When ScPdB (Pmmm) is calculated with r2SCAN meta-GGA, the formation enthalpy is -0.82 eV/atom.
When WHgI6 (No. 2) is calculated with r2SCAN+rVV10, the formation enthalpy is -0.19 eV/atom.
When Ir3ReU2 (No. 194) is calculated with r2SCAN meta-GGA, the formation enthalpy is -0.51 eV/atom.
We ran r2SCAN+rVV10 on Hf2CO4 (No. 12) (nonmagnetic calculation) and found that its formation enthalpy is -3.11 eV/atom.
When Cr(NH3)4O(OH)·2H2O (No. 8) is calculated with r2SCAN+rVV10, the formation enthalpy is -0.73 eV/atom.
When CaTiB2O6 (No. 148) is calculated with r2SCAN meta-GGA, the formation enthalpy is -3.04 eV/atom.
We ran r2SCAN+U on CuPrO3 (No. 74) and found that its formation enthalpy is -2.20 eV/atom.
When Co3CrY2 (No. 166) is calculated with DFT (PBEsol), the formation enthalpy is -0.10 eV/atom.